Ta2CSe2 [R-3m] by r²SCAN+rVV10 -> mean atomic volume 17.4 Å^3/atom
Ta2Nb5Ga [I4/mmm] by r2SCAN meta-GGA -> Ga 4p PDOS per atom integrated over occupied states 2.4, normalized first moment of the occupied Ga 4p projected density of states about EF -2.67 eV
NaTi2O2(AsO4) [C2/c] by r2SCAN meta-GGA -> mean atomic volume 14.0 Å^3/atom
CaIrZn [Imma] by r2SCAN meta-GGA -> bulk elastic modulus 112 GPa
KBe2B3O7 [C2/c] by r2SCAN meta-GGA -> mean K Bader volume 19.0 Å3, mean Be Bader volume 1.4 Å3, mean B Bader volume 1.5 Å3, mean O Bader volume 15.9 Å3
Nb5AlSn2 [I4/mcm] by r2SCAN meta-GGA -> Sn 5p PDOS per atom integrated over occupied states 2.8, normalized first moment of the occupied Sn 5p projected density of states about EF -3.24 eV
Ti6CS2 [C2/m] by r2SCAN meta-GGA -> elastic modulus c46 8.6 GPa
Sc5Mg2Ir2Pd [P4/mbm] by r2SCAN meta-GGA -> mean atomic volume 20.7 Å^3/atom
cubic perovskite SrSiO3 by r²SCAN shifted to the HSE06 gap -> absorption threshold for vertical transitions at α = 10 μm⁻¹ 8.48 eV, α_dir(589 nm) 0.00 per μm, maximum theoretical PV efficiency for a 0.5-micrometer-thick absorber (direct absorption only) 0.0 %
BaPdCr2O8 [P-3] by HSE06 hybrid DFT -> calculated smallest valence-to-conduction band separation at the same k-point 2.77 eV
Ba8IrPdPt2 [Cmmm] by r2SCAN meta-GGA -> density of states at the Fermi energy including spin-orbit interaction 0.42 per eV per atom
Ba5Zn4Ga [P4/mmm] by r2SCAN meta-GGA -> worst-axis resistivity scaling figure of merit ρ0 × λ 27.1 ×10⁻¹⁶ Ω m²
Ca3La2Sb3O14 [C2/m] by HSE06 hybrid DFT -> largest unsigned sphere-projected magnetic moment among oxygen sites 0.30 μ_B
AuSe2Br [Cm] by r²SCAN+rVV10 -> plasma energy 0.58 eV, Fermi velocity vF (rms) 2.70 ×10⁵ m/s, product of electrical resistivity ρ and carrier mean free path λ 460 ×10⁻¹⁶ Ω m², minimum plasma frequency 0.24 eV, largest principal plasma frequency 0.75 eV, resistivity scaling figure of merit ρλ for the best axis 328 ×10⁻¹⁶ Ω m²
In2Se3 [C2/m] by r²SCAN+rVV10 -> elastic modulus c44 18.3 GPa, elastic modulus c55 28.6 GPa, elastic modulus c66 26.3 GPa, elastic modulus c15 -0.5 GPa, elastic modulus c25 0.9 GPa, elastic modulus c35 -0.6 GPa
HfZr3Ni2 [Fmm2] by r2SCAN meta-GGA -> elastic modulus c11 173 GPa, elastic modulus c12 82.2 GPa, elastic modulus c13 97.9 GPa, elastic modulus c22 187 GPa, elastic modulus c23 135 GPa, elastic modulus c33 166 GPa
Rb(NH3)2F [C2/c] by r²SCAN shifted to the HSE06 gap -> n(589 nm) at 21° from the a axis 1.49, RI at 589 nm (11° from the c axis) 1.50, refractive index at 589 nm for light polarized along b 1.51
PtSeS [P3m1] by r²SCAN+rVV10 shifted to the HSE06 gap -> static refractive index n(0) 4.17, high-frequency dielectric constant 17.4, index of refraction n for 589 nm light 5.34, Δn (long-wavelength limit) 0.515, Δn(589 nm) 2.429, absorption threshold for vertical transitions at α = 1 μm⁻¹ 1.17 eV
Mn(O2)2 [P2/m] by HSE06 hybrid DFT -> calculated bandgap 0.00 eV
CsIr(SO4)2 [C2/m] by r²SCAN with spin–orbit coupling -> energy separation of the spin-split valence bands 0.00 meV, valence-band linear Rashba/Dresselhaus spin-splitting coefficient 0.00 eV Å, SOC-induced conduction-band spin splitting 0.00 meV, spin-splitting parameter α of the conduction band 0.00 eV Å
C4H6S3 [P2_1/c] by r²SCAN+rVV10 -> C 2p PDOS per atom integrated over occupied states 3.2, H 1s PDOS per atom integrated over occupied states 0.7, barycentre of the filled part of the H 1s band referenced to the valence band edge Ev -5.55 eV, S 3p PDOS per atom integrated over occupied states 4.1, barycentre of the filled part of the S 3p band referenced to the valence band edge Ev -2.57 eV
(I2)(AsF6) [C2/m] by r²SCAN+rVV10 shifted to the HSE06 gap -> RI at 589 nm (45° from the c axis) 1.58, refractive index at 589 nm for light polarized along b 2.31, n(589 nm) at 30° from the a axis 3.03
C10H9ClN2O4 [Pc] by r²SCAN+rVV10 -> mean atomic volume 9.8 Å^3/atom
YHf5N6 [C2/m] by r2SCAN meta-GGA -> g(EF) 0.28 per eV per atom
Y6InSi2Se3 [C2/m] by r²SCAN+rVV10 -> absorption cross section per particle volume (C_abs/V) for a small sphere immersed in water, 400 to 700 nm 20 μm²/μm³, absorption cross section per particle volume (C_abs/V) for a small sphere immersed in water, 700 to 1350 nm 8.9 μm²/μm³
Y4Ga2O9 [P2_1/c] by r2SCAN meta-GGA -> mean atomic volume 14.0 Å^3/atom
LaCu2As2O4Se2 [C2/m] by r2SCAN meta-GGA -> real part ε1 of the complex permittivity for 633 nm light 12, imaginary part of the dielectric function at 633 nm 5.5
RbK2CuF6 [P21/c] by r2SCAN meta-GGA -> Rb 4p PDOS per atom integrated over occupied states 6.0, barycentre of the filled part of the Rb 4p band referenced to the valence band edge Ev -7.53 eV, K 3p PDOS per atom integrated over occupied states 6.0, barycentre of the filled part of the K 3p band referenced to the valence band edge Ev -10.14 eV, Cu 3d PDOS per atom integrated over occupied states 8.7, barycentre of the filled part of the Cu 3d band referenced to the valence band edge Ev -2.95 eV
ScAlCr2O6 [R3] by r²SCAN+U -> band gap pressure coefficient 11.1 meV/GPa, calculated dE_g/d ln V -2.52 eV, calculated slope of the minimum direct gap vs. ln(V/V0) -2.64 eV, d ln μ/d ln V of the magnetic moment μ 0.18, bulk modulus B 226 GPa
Sr3PdPt6B2 [R-3m] by r2SCAN meta-GGA -> worst-axis resistivity scaling figure of merit ρ0 × λ 44.9 ×10⁻¹⁶ Ω m²
Ag2ZnSiTe4 [I-4] by HSE06 hybrid DFT -> calculated smallest valence-to-conduction band separation at the same k-point 1.56 eV, calculated band gap with SOC 1.35 eV, calculated direct band gap with SOC 1.35 eV
Rb4K2Be2O5 [C2/m] by HSE06 hybrid DFT -> calculated smallest valence-to-conduction band separation at the same k-point 3.65 eV, calculated band gap with SOC 3.65 eV